{"formula": "TiNi2Te3", "sg": "P21/m", "case": "Hf substituting for Ti, 1 in 4", "xc": "DFT (LDA)", "electronic DOS in a window of about ±0.4 eV centered on the Fermi energy [states/eV per atom]": 0.797}
{"formula": "Sc6PtSe2 (scandium platinum selenide)", "sg": "P-62m", "case": "neutral Pt-on-Sc antisite defect (PtSc) (4-fold site), 27-atom host supercell", "xc": "DFT (r2SCAN)", "average outward relaxation of the first-neighbor shell around the defect [Å]": 0.124, "maximum host-atom displacement [Å]": 0.616}
{"formula": "intermetallic Pt4Au", "case": "slab cut parallel to the (101) plane, roughly 10 Å in thickness, a {531} face of the cubic parent, outermost platinum substituted with nickel", "xc": "DFT-PBEsol", "electronic DOS in a window of about ±0.2 eV centered on the Fermi energy [states/eV per atom]": 1.438, "spin polarisation of the electronic states near the Fermi level [%]": -22.82, "max. atomic spin moment ms [μB]": 0.833}
{"formula": "Sr2RuRhSi2 (strontium ruthenium rhodium silicide)", "sg": "P-4m2", "case": "neutral B in an interstitial position (B_{i}), 24-atom cell, μi = μi(pure element)", "xc": "PET-MAD-S 1.6 (machine-learned potential)", "formation enthalpy [eV]": 1.43}
{"formula": "CdZn3S2Se2", "sg": "R3m", "case": "neutral Zn vacancy (next to 4 S), 32-atom cell", "xc": "hybrid DFT (HSE06)", "remark": "doubtful: the run may have ended in a false, metastable or unconverged electronic or spin state", "calculated widest DOS gap near the Fermi level EF [eV]": 2.383, "calculated HOMO-LUMO energy gap ΔEHL [eV]": 0.000}
{"formula": "intermetallic PtIn5", "sg": "I4/mcm", "xc": "PET-MAD-S 1.6 (machine-learned potential)", "K0 [GPa]": 64}
{"formula": "BaCu2In", "sg": "P63/mmc", "xc": "DFT (LDA)", "K0 [GPa]": 54}
{"formula": "CdS4TeZn4", "sg": "C2", "xc": "hybrid DFT (HSE06)", "calculated bandgap [eV]": 1.41}
{"formula": "N2SSbTi4(11-20) slab", "sg": "P-6m2", "case": "slab thickness = 4.8 Å", "xc": "hybrid DFT (HSE06)", "calculated bandgap [eV]": 0.00}
{"formula": "Mg3Zn5S8 (magnesium zinc sulfide)", "sg": "P3m1", "case": "neutral missing Zn atom (VZn) (site 3 of 5), 48-atom cell, μi = μi(pure element)", "xc": "r2SCAN+rVV10", "formation enthalpy [eV]": 4.89}
{"formula": "GeSi11", "sg": "C222", "case": "Sn on the Ge site (SnGe), site fraction 1/4", "xc": "r2SCAN+rVV10", "calculated widest DOS gap near the Fermi level EF [eV]": 0.701, "calculated HOMO-LUMO energy gap ΔEHL [eV]": 0.701}
{"formula": "Zr2Se", "sg": "P63/mmc", "case": "(11-20) surface, 6.9 Å film", "xc": "DFT (r2SCAN)", "work function [eV]": 3.55}